- bare w-ZnO(10-10), ordered monolayer of the thiol C11H25NS (R-SH → RS* + H*, R = 11-aminoundecyl, H* on a surface anion): r²SCAN+rVV10 on rev-vdW-DF2 geometries (remark: this kind of calculation missed its lab check) SAM packing density with the lowest energy per adsorbate (2.98 vs 3.98 vs 4.47) 2.98 molecules/nm²
- zinc-blende GaP, Rh at the Ga position, ground-state structure at each charge state q: r²SCAN (remark: the spin is unsure; not checked against measurements) (0/−) CTL above the VBM 0.74 eV, pressure derivative of the (0/-1) level position above the valence-band maximum 17 meV/GPa, pressure dependence of the (0/-1) level depth below E<sub>C</sub>, d(E<sub>C</sub> − E<sub>T</sub>)/dP -36 meV/GPa
- isolated Ag adatom on monolayer WSe<sub>2</sub> under 1.5% biaxial tensile strain: r²SCAN+rVV10 (remark: this method missed its lab check on metal adatoms) E<sub>ad</sub>, free-atom reference (negative for exothermic adsorption) -0.720 eV
- Ge(111) with every atop Ge site capped by one H atom, ordered monolayer of the alkene C20H40 (Ge-H* + R-CH=CH2 → Ge-CH2CH2R*, R = octadecyl), 4.81 molecules/nm², 2 per cell: optB88-vdW on rev-vdW-DF2 geometries (remark: this kind of calculation missed its lab check; such changes were mostly too negative) work function shift ΔΦ on coating (vacuum-level step, excluding band bending) -0.91 eV
- phosphorus-doped R3m InGaZnO<sub>4</sub> with a dopant concentration of 1.4×10²¹ cm⁻³ (11.1% of the gallium sites), periodically doped crystal, Ga and Zn segregated by layer, neutral dopants in a C<sub>s</sub> configuration, cell held at the pristine r2SCAN size and shape, no spin-orbit interaction: HSE06 on r²SCAN geometries (remark: not checked against measurements; another form is close in energy, and other methods may prefer it) free-electron-to-donor ratio n/N<sub>D</sub> 2
- 2H-MoTe<sub>2</sub>, Na at the Mo position: HSE06 (remark: this charge state isn't settled) d<sub>NN</sub>(Na–Te) at q = -3 2.86 Å, Na displacement from the ideal lattice site, charge state -3 0.08 Å
- H(ads) on the (Al,Ru)-terminated (110) face of RuAl, H areal density 1.3 nm⁻², minimum-energy site: rev-vdW-DF2 (remark: this method missed its lab check on pure metals) ΔE<sub>ads</sub> for ½ H<sub>2</sub>(g) + * → H* (negative if exothermic) -0.67 eV
- reaction Ir(EtCp)(cod)* → Ir(cod)* + (EtCp)* on Ir(111) precovered with 5.6 CO per nm², 1.61 nm² cell, cod: 1,5-cyclooctadiene: harmonic transition-state theory on optB88-vdW//rev-vdW-DF2 (remark: the same calculation in rev-vdW-DF2 missed its lab check on clean surfaces' barriers; the barrier may be too high, as the path starts above the reactants' lowest state; any barrier to entering the layer is left out; DFT didn't follow the whole path; may be too fast, as any rise to the separated fragments isn't counted) log10 of the reactive uptake coefficient at 300 °C, excluding site blocking by the layer -3.4
- activated complex in the gas-phase protolytic reaction between RhCl3F3 and HCl that yields RhCl4F2 and HF, quartet spin surface: ωB97X-D3(BJ) Rh···F separation in the bond undergoing cleavage 2.62 Å, bond order (Mayer) of the Rh–F bond undergoing cleavage 0.15, H···Cl separation in the bond undergoing cleavage 2.13 Å, bond order (Mayer) of the H–Cl bond undergoing cleavage 0.10, Rh···Cl separation in the nascent bond 3.01 Å, MBO(Rh···Cl) for the bond being formed 0.21
- hexagonal La2O3 [P-3m1], Al on La's site next to interstitial H, charge +1, C1 but nearly Cs symmetry, local vibrational mode: the 7th highest of 7, shared by the defect's Al and H: r²SCAN harmonic frequency 624 cm^-1, harmonic wavenumber after ¹⁶O → ¹⁸O isotopic substitution of one oxygen atom 1.80 Å from the defect's aluminum 613 cm^-1
- the gas-phase silylation NbI5 + SiHCl3 → Nb(SiCl3)I4 + HI: ωB97M-V//ωB97X-D3(BJ) (remark: not checked against measurements) ΔH<sub>rxn</sub> at 298 K 74.8 kJ mol⁻¹, ΔG<sub>rxn</sub> (100 °C, 1 bar) 84.6 kJ mol⁻¹, ΔG<sub>rxn</sub> (200 °C, 1 bar) 87.8 kJ mol⁻¹, ΔG<sub>rxn</sub> (300 °C, 1 bar) 90.9 kJ mol⁻¹, ΔG<sub>rxn</sub> (400 °C, 1 bar) 94.0 kJ mol⁻¹
- aqueous [WO2(H2PO4)2(OH)(H2O)]⁻, distorted octahedral, singlet, ligand bound by 2 phosphoryl O, protonated at phosphoryl O ×4; ligand, in any protonation state: phosphate: B3LYP-D4/C-PCM with no outer waters largest harmonic vibrational wave number ν̃ 3792 cm^-1
- CdTe [F-43m], in tension along [211], other stresses relaxed: r²SCAN length of the most stretched Cd–Te bond at 12.5% tensile strain 2.978 Å, length of the most stretched Cd–Te bond at 15% tensile strain 3.029 Å, length of the most stretched Cd–Te bond at 17.5% tensile strain 3.098 Å, length of the most stretched Cd–Te bond at 19% tensile strain 3.163 Å, length of the most stretched Cd–Te bond at 20% tensile strain 3.207 Å, length of the most stretched Cd–Te bond at 21.2% tensile strain 3.276 Å
- fluorite CaF<sub>2</sub>, Au at the Ca position: r²SCAN with HSE06 band edges (remark: spin-orbit coupling matters here, and is left out; less sure for a partly filled d or f shell; an unsure finite-size correction; the host's gap may be too narrow; this method missed its lab check) (−/3−) CTL above the VBM 6.97 eV, (−/3−) CTL below the CBM 2.47 eV
- net reaction Co(CO)<sub>4</sub>(g) + 2SiH<sub>3</sub>Cl(g) = CoSi(s) + SiCl<sub>2</sub>(g) + 4CO(g) + 3H<sub>2</sub>(g): optB88-vdW//rev-vdW-DF2 (remark: this method missed its lab check, putting depositions too far uphill) ΔE<sub>rxn</sub> (electronic) 2.48 eV, ΔG<sub>rxn</sub> (200 °C, each gas at 1 bar) -0.79 eV, ΔG<sub>rxn</sub> (300 °C, each gas at 1 bar) -1.41 eV, ΔG<sub>rxn</sub> (400 °C, each gas at 1 bar) -2.02 eV
- amorphous InGaZnO<sub>4</sub> quenched at 3 K/ps, O atom (neighbours Ga at 1.95 Å (which has 4 O), In at 2.16 Å (5 O), In at 2.25 Å (5 O), In at 2.34 Å (6 O)), no defects, quench #7, broadening = 1 eV, energy calibrated to expt. ZnO peak: r²SCAN with half a core hole (remark: such values missed their lab check; a learned potential made the glass) X-ray absorption onset E<sub>onset</sub> at the O K edge (0.25 Mb criterion) 532.10 eV, O K-edge absorption centroid position in the 528–548 eV window 538.19 eV, O K-edge XANES peak energy (peak 1 of 2) 534.0 eV, O K-edge photoabsorption peak location (no. 2 of 2) 539.2 eV
- the reaction MoH2Cp2(g) + 26/3 O3(g) → Mo(s) + 10 CO2(g) + 6 H2O(g): ωB97M(2) with measured sublimation enthalpies (remark: the same calculation in ωB97M-V missed its lab check) 298 K reaction enthalpy -73.43 eV
- interstitial In near the a-SiO<sub>2</sub>/a-InGaZnO<sub>4</sub> interface (model 2), d = 3.7 Å from interface 2 into a-SiO<sub>2</sub>, bonding: 4 O (q = +3), 1 O (q = +1): HSE06 (remark: one site in one model; one charge is only metastable; includes a wider rearrangement of the stack; not converged with the cell's size; an unsure charge correction; this method missed its lab check) (+3/+2) charge transition level above the VBM of amorphous InGaZnO<sub>4</sub> 3.21 eV, depth of the (+3/+2) defect level below the conduction band edge of amorphous InGaZnO<sub>4</sub> -0.58 eV, (+3/+2) charge transition level above the VBM of amorphous SiO<sub>2</sub> 4.13 eV, depth of the (+3/+2) defect level below the conduction band edge of amorphous SiO<sub>2</sub> 3.34 eV
- 5-layer stack of InSe in AbbA BccB CaaC AbbA CaaC stacking, stacking listed bottom to top, anions in uppercase: r²SCAN+rVV10 out-of-plane distance between the interfacial atomic planes of layers 1 and 2 from the bottom 3.121 Å, out-of-plane distance between the interfacial atomic planes of layers 2 and 3 from the bottom 3.111 Å, out-of-plane distance between the interfacial atomic planes of layers 3 and 4 from the bottom 3.111 Å, out-of-plane distance between the interfacial atomic planes of layers 4 and 5 from the bottom 3.119 Å
- the aqueous oxidation of the Ge-Si bond of Ge(SiH3)3-SiH3 (a cluster model of SiGe) by ClO⁻, 3 further explicit waters, etchant at 1 mol/L, multistep oxidation: ωB97M-V/SMD//B3LYP-D4 (remark: this method missed its lab check; only the oxidant's O transfer was searched, and its Cl transfer may be much faster; ωB97M-V's barriers for Ge and SiGe are far above those from measured etch rates) Gibbs free energy of activation ΔG‡ at 25 °C for the greatest climb from the reactants or any previously reached minimum 51.6 kJ mol⁻¹, log10(k<sub>Eyring</sub>/s⁻¹) per bond at 25 °C with 1 mol/L etchant 3.8, per-bond log_10(k<sub>TST</sub>/L mol⁻¹ s⁻¹) at 25 °C in the dilute limit 3.8
- reaction RuCl2(CO)3* → RuCl2(CO)2* + CO* on Ru/Si-terminated CsCl-type RuSi(110) precovered with 5.1 Cl per nm², in-plane cell area 0.97 nm²: r²SCAN+rVV10//rev-vdW-DF2 (remark: the same calculation in rev-vdW-DF2 missed its lab check on clean surfaces' barriers; the saddle has no imaginary mode on a rigid slab; the layer rearranges into a higher form than its reference, and a lower one may exist) transition-state energy referenced to the vapour-phase reactant -1.40 eV, coverage-induced shift of the transition-state energy from its clean-surface value, both relative to the gas phase 1.49 eV
- alpha-Al2O3 [R-3c], Ga on Al's site next to Y on Al's site, charge -1, spin 1/2, about C1 symmetry, nucleus: Ga with 4 O at 1.88 to 2.23 Å, part of the defect and with the most spin: PBEsol on HSE06 geometries (remark: this charge is never the stable one; the isotropic part lacks core polarization) A<sub>iso</sub>(⁶⁹Ga) 6547 MHz, b(⁶⁹Ga) (axial hf term, A∥ = a + 2b) 28.2 MHz
- amorphous oxide of In and Zn in the atomic ratio 1:3, O atom (of those within 4 Å) whose 1s level changes most at an O vacancy (charge 0): HSE06 on r²SCAN geometries (remark: such values missed their lab check; a learned potential made the glass; most sites may ionize in a larger cell; some sites aren't minima in HSE06; some sites include a lasting rearrangement of the glass) site-averaged magnitude of C_Q for ¹⁷O (27 sites) 2.70 MHz, smallest absolute ¹⁷O quadrupole coupling constant C_Q among 27 sites 1.00 MHz, greatest magnitude of C_Q = e²qQ/h for ¹⁷O among 27 sites 4.41 MHz, standard deviation (1σ) of the magnitude of the ¹⁷O quadrupolar coupling constant C_Q over 27 sites 0.82 MHz, mean magnitude of the ¹⁷O quadrupolar coupling constant C_Q over the 3 sites coordinated by 2 In and 2 Zn 3.37 MHz, mean magnitude of the ¹⁷O quadrupolar coupling constant C_Q over the 4 sites coordinated by 3 In and 1 Zn 2.94 MHz
- intermetallic CoAl [Pm-3m, No. 221], free-standing [110] nanowire (d = 1.74 nm), modeled as a periodic Al<sub>42</sub>Co<sub>42</sub> cell of 84 atoms: PBEsol average change in bond distances from the unrelaxed bulk cut to the optimized geometry -0.5 %, maximum transverse internuclear separation d<sub>max</sub> in the wire 16.7 Å